First-principles data

Sc3BSn (space group Pm-3m, cubic), C replacing B, 12.5% C / DFT (r2SCAN) / calculated E_gap (HOMO-LUMO): 0.000 eV
Ba2LaRuO6 (space group P-1, triclinic), Br replacing O (site 3 of 3), 1 in 18 / DFT-PBEsol (remark: not the ground state) / net μ_spin per cell: 8 Bohr magnetons / maximum site-projected spin moment: 1.515 Bohr magnetons
(1 1 0) tantalum mononitride surface (space group I41md, tetragonal), 17.4 Å film / DFT-PBEsol / EA: 2.8 eV
La3Y5O12 (space group Pm, monoclinic) / MACE-MPA-0 (machine-learned potential) / speed of sound (shear waves, polycrystal): 2.729 km s⁻¹ / Debye temperature from elastic constants: 375.6 K
HfZrSe2Te2 (space group Pm, monoclinic), neutral Te vacancy (site 1 of 4), 24-atom cell / vdW-DF-cx / D(E) averaged from about 0.4 eV below to about 0.4 eV above EF: 0.411 states/eV per atom
(0 0 1) Y2GeSb surface (space group Cmcm, orthorhombic), 8.2 Å film / hybrid DFT (HSE06) / WF: 3.5 eV
(1 1 0) WIr surface (space group P4/mmm, tetragonal), 9.7 Å film / hybrid DFT (HSE06) / WF: 4.8 eV
In4Al3P2As5 (space group P1, triclinic) / DD-RSH-CAM / calculated largest gap near EF: 1.437 eV / calculated E_gap (HOMO-LUMO): 1.437 eV
CaMgZn2Al (space group I-4m2, tetragonal), neutral Al vacancy, 25-atom cell, from the pure elements / PET-OMat-S (machine-learned potential) / energy of formation: 1.1 eV
(1 1 0) BiAsSe surface (space group Pnma, orthorhombic), 7.0 Å film / DFT-PBEsol / surface energy per unit area: 0.4 J m⁻²
Mn5Fe7Co2Ge2 (space group Pm) / DFT-PBEsol / volume per atom: 11 A^3/atom
Ti17PbO18 (space group R3m, rhombohedral) / HISS / D(E) averaged from about 0.4 eV below to about 0.4 eV above EF: 0.130 states/eV per atom
(0 0 1) CaPd4Ge2 surface (space group P42/mnm, tetragonal), 5.8 Å film / DFT (r2SCAN) / surface energy per unit area: 1.3 J m⁻²
BaAgAsTe3 (space group P21/m) / hybrid DFT (HSE06) / volume per atom: 31 A^3/atom
B2 TiCo / r2SCAN+rVV10 / D(E) averaged from about 0.4 eV below to about 0.4 eV above EF: 0.637 states/eV per atom / spin polarization P close to the Fermi level: 63.60 % / maximum site-projected spin moment: 1.393 Bohr magnetons
MoSSe (space group Pnnm, orthorhombic), two-dimensional structure, 3 layers / DFT (LDA) / calculated lowest direct band-gap energy E_dir: 1.447 eV